compound & symmetry & case & lab value & theory & remark & result \\
\hline
Nb2Mo2S3Se5 & Cm & sheet, 1 layer & - & HSE06+D3(BJ) & doubtful & E$_{vac}$ − E$_{CBM}$ 5.63 eV \\
tetragonal Ge$_{3}$C$_{2}$ & I$\bar{4}$m2 & $\mathrm{V_{Ge}}^{×}$ defect (site 1 of 4), cell size N$_{atoms}$ = 50 & - & HSE06 & - & mean density of states in a window of roughly ±0.4 eV centred on E$_{F}$ 0.144 states/eV per atom \\
tetragonal RuPtNi$_{2}$Al$_{4}$ intermetallic & P4mm & $\mathrm{V_{Pt}}^{×}$ defect, 32-atom simulation cell, with respect to the elemental phases & - & PBEsol & - & formation energy 1.76 eV \\
rhombohedral Ag$_{3}$Cu$_{2}$ intermetallic & R$\bar{3}$m & $\mathrm{Mg_{Ag}}$ defect (next to 12 Ag), 1 out of 21 & - & PBEsol & - & substitutional energy -0.64 eV \\
monoclinic zirconium tin platinum sulfide ZrSnPtS$_{6}$ & Cm & free-standing 2D crystal, 1L & - & optB88-vdW & - & directional harmonic mean hole mass ⟨1/m$_{h}$*⟩⁻¹ 0.377 m0 \\
Al3AsSb2 & P63mc & neutral Sb interstitial, 48-atom cell & - & r²SCAN & doubtful: the moment doesn't fit the electron count, so bands are partly filled on this k-mesh & cell spin magnetic moment 0.778 μB; largest single-site spin moment (m$_{max}$) 0.067 μB \\
V4AuAsN2 & P-6m2 & (11-20) surface, 4.5 Å film & - & HSE06 & - & calculated electronic band gap 0.00 eV \\
hexagonal Ba$_{3}$As$_{2}$P & P$\bar{6}$2m & $\mathrm{H_{i}}^{×}$ defect, 36-atom simulation cell, with respect to the elemental phases & - & PBEsol & - & formation energy 0.39 eV \\
orthorhombic Ta$_{5}$Sn intermetallic & Cmmm & - & - & r2SCAN+SOC & - & mean density of states in a window of roughly ±0.2 eV centred on E$_{F}$ 0.651 states/eV per atom \\
Ir5Rh4 & I4/mmm & (001) surface, 5.7 Å film & - & OFR2 & doubtful & mean density of states in a window of roughly ±0.2 eV centred on E$_{F}$ 1.460 states/eV per atom \\
beta-LiPb & Pm$\bar{3}$m & $\mathrm{Ni_{Li}}$ defect, dopant: Ni, 25% & - & vdW-DF-cx & - & mean density of states in a window of roughly ±0.4 eV centred on E$_{F}$ 0.438 states/eV per atom \\
alpha-NiS(10$\bar{1}$0) slab & - & 5.9-Å-thick slab & - & LDA & - & mean density of states in a window of roughly ±0.2 eV centred on E$_{F}$ 0.614 states/eV per atom \\
MgSe2 & Pnnm & neutral Se-on-Mg antisite, 24-atom cell & - & HSE06 & - & calculated widest gap in the density of states around E$_{F}$ 0.908 eV; calculated energy of the lowest unoccupied state relative to the highest occupied state 0.908 eV \\
SrTcO3 & Imma & - & - & r²SCAN & - & cell length a 5.553 Å; lattice parameter b 7.855 Å; c-axis lattice parameter 5.578 Å \\
tetragonal Hf$_{3}$Ru$_{2}$Pd intermetallic & P4/mmm & - & - & rev-vdW-DF2 & doubtful: it includes the strain energy of another functional's geometry & formation energy from the elements -0.78 eV per atom \\
triclinic Pb$_{4}$Sn$_{2}$S$_{3}$Se$_{3}$ & P1 & $\mathrm{Bi_{Sn}}$ defect (next to 2 S and 4 Se), 1 out of 4 & - & LDA & doubtful: it includes the strain energy of another functional's geometry & substitutional energy 0.58 eV \\
hexagonal HfAu$_{2}$Al intermetallic & P6$_{3}$/mmc & - & - & WC & - & calculated electronic band gap 0.00 eV \\
cubic CoFe intermetallic & Pm$\bar{3}$m & (110) surface plane, 9.9-Å-thick slab & - & HSE06 & - & work function Φ 4.72 eV \\
KTlTe2 & I4/mcm & - & - & vdW-DF-cx & - & C$_{44}$ 13.57 GPa; Hill-averaged Poisson ratio 0.235; longitudinal acoustic velocity (polycrystalline average) 2.563 km/s; v$_{t}$ (polycrystal) 1.509 km/s; elastic-constant Debye temperature T$_{D}$ 153.4 K \\
rhombohedral MgLaPd$_{2}$ intermetallic & R$\bar{3}$m & $\mathrm{V_{La}}^{×}$ defect, 64-atom simulation cell, with respect to the elemental phases & - & HSE06 & doubtful: it includes the strain energy of another functional's geometry & formation energy 3.82 eV \\
U3O8 & Cmmm & - & U3O8 (orthorhombic, Amm2): formation enthalpy -3574.8 kJ/mol, or -3.3682 eV/atom (298 K) & HSE06 & doubtful: it includes the strain energy of another functional's geometry & formation energy from the elements -3.44 eV per atom \\
trigonal barium strontium silicide BaSr$_{3}$Si$_{8}$ & P$\bar{3}$m1 & - & - & PBEsol & - & elastic-constant Debye temperature T$_{D}$ 370.7 K; maximum zone-centre phonon frequency ω$_{max}$ of the modelled cell 416.3 cm^-1 \\
trigonal Hg$_{3}$S$_{2}$Se(11$\bar{2}$0) slab & P3m1 & 4.2-Å-thick slab & - & HSEsol+SOC & - & calculated electronic band gap 1.96 eV \\
tetragonal potassium lithium fluoride KLi$_{2}$F$_{3}$(100) slab & I4/mmm & 9.4-Å-thick slab & - & HSE06 & - & calculated electronic band gap 7.74 eV \\
monoclinic scandium aluminum oxide ScAlO$_{3}$(010) slab & P2$_{1}$/m & 8.1-Å-thick slab & - & HSE12s & - & ionization potential (IP) 6.53 eV \\
CsCl-type CoSi & Pm$\bar{3}$m & - & - & revTPSS & - & mean density of states in a window of roughly ±0.4 eV centred on E$_{F}$ 0.608 states/eV per atom; spin polarization near the Fermi level -54.06 %; largest single-site spin moment (m$_{max}$) 0.680 μB \\
triclinic hafnium nickel phosphide Hf$_{2}$NiP & P$\bar{1}$ & $\mathrm{As_{P}}$ defect, 1 out of 8 & - & HSE06 & - & mean density of states in a window of roughly ±0.4 eV centred on E$_{F}$ 0.421 states/eV per atom \\
orthorhombic WMo$_{3}$Se$_{4}$Te$_{4}$ & Pmm2 & $\mathrm{V_{Se}}^{×}$ defect (next to 3 Mo), cell size N$_{atoms}$ = 24 & - & r2SCAN+rVV10 & - & average outward displacement of the defect's nearest neighbors -0.047 Å; greatest distance moved by any host atom 0.128 Å \\
hexagonal Hf$_{4}$C$_{2}$AsTe(11$\bar{2}$0) slab & P$\bar{6}$m2 & 6.9-Å-thick slab & - & PBEsol & - & work function Φ 4.00 eV \\
trigonal cadmium mercury zinc sulfide CdHg$_{3}$Zn$_{2}$S$_{6}$ & P3m1 & $\mathrm{V_{S}}^{×}$ defect (site 6 of 6), cell size N$_{atoms}$ = 36 & - & HSE06 & - & calculated widest gap in the density of states around E$_{F}$ 0.726 eV; calculated energy of the lowest unoccupied state relative to the highest occupied state 0.726 eV \\
tungsten molybdenum germanide WMoGe$_{4}$ & - & (110)-oriented slab, t ≈ 9 Å, outermost Mo atoms replaced with V & - & r²SCAN & - & magnetic moment per atom 0.24 μB/atom \\
orthorhombic Ta$_{5}$W$_{6}$Mo intermetallic & Immm & - & - & EAM (force field) & - & lowest zone-center optical phonon frequency (negative if imaginary) 86.80 cm^-1 \\